Computed values

r²SCAN run on Li4Sr3Si2N6 in Cm finished: energy of formation = -1.01 eV/atom
r²SCAN run on Ni2Ga2Ge in P-3m1, no. 164 finished: energy of formation = -0.30 eV/atom
r²SCAN run on Y3ScS6 in Ia-3, no. 206 finished: energy of formation = -2.34 eV/atom
r2SCAN+rVV10 run on Na2Li6Ir6As7 in P-6, no. 174 finished: energy of formation = -0.45 eV/atom
r²SCAN run on Hf5Al2C3 in R-3m finished: energy of formation = -0.85 eV/atom
r²SCAN run on Sr2HfTaO6 in P21/c, no. 14 finished: energy of formation = -3.36 eV/atom
r²SCAN run on YZrSb in I4/mmm, no. 139 finished: energy of formation = -0.94 eV/atom
r2SCANh run on Ca8Ge15MoO40 in Pm, no. 6 finished: energy of formation = -2.29 eV/atom
HSE run on Ba16Sr7CuU8O48 in P-1, no. 2 finished: energy of formation = -3.14 eV/atom
r²SCAN run on Li2Si4O9 in P-1 finished: energy of formation = -2.88 eV/atom
r²SCAN run on CdSe3I2 in P-1 finished: energy of formation = -0.31 eV/atom
r²SCAN run on HfNiH3 in Cmcm, no. 63 finished: energy of formation = -0.43 eV/atom